monoclinic LuInI6 [C2, monoclinic] | PBEsol+D3 | formation energy -1.35 eV per atom
tetragonal ZrGeO4 (zirconium germanate) [P4/nbm, tetragonal] | SevenNet-l3i5 (machine-learned potential) | formation energy -2.46 eV per atom
trigonal HfZrSe3Te [P-3m1, trigonal], neutral vacant Zr site, 36 atoms/cell | rVV10 | density of states N(E) averaged over approximately EF ± 0.4 eV 0.186 states/eV per atom
tetragonal MnFeCu2Te4 [P-42m, tetragonal] | AM05 (remark: not the ground state) | net magnetization 0.68 μB per atom
Sc4Al4SO11 [P1], middle pair | PBEsol | pair interaction energy (negative = attractive) -0.634 eV
rhombohedral Zr4SnS8 [R-3m, rhombohedral] | r2SCAN | unit-cell edge length a 7.280 Å | cell length c 20.56 Å
cubic BaSrMgIn [F-43m, cubic] | EV93 | density of states N(E) averaged over approximately EF ± 0.2 eV 0.840 states/eV per atom | average vF 3.903 10⁵ m/s
Cd2In2O5 [R3m], (11-20) surface, 3.5 Å film | vdW-DF2 | conduction band minimum below the vacuum level 5.39 eV
MoIr [P4/mmm], (110) surface, 9.7 Å film | HSE06 | E_vac − EF 4.58 eV
monoclinic In3Al2P5 [Cm, monoclinic] | r2SCAN (remark: doubtful: two programs disagree under PBEsol) | average electron effective mass 0.35 m₀
orthorhombic Y2NiGe6 [Amm2, orthorhombic], (010)-oriented surface, film 4.0 angstroms in thickness | PET-OMat-S (machine-learned potential) | specific surface energy 0.93 J/m²
orthorhombic FeCo5Al6 [Cmmm, orthorhombic], (010)-oriented surface, film 18.0 angstroms in thickness | r2SCAN-L (remark: doubtful: it includes the strain energy of another functional's geometry) | specific surface energy 2.40 J/m²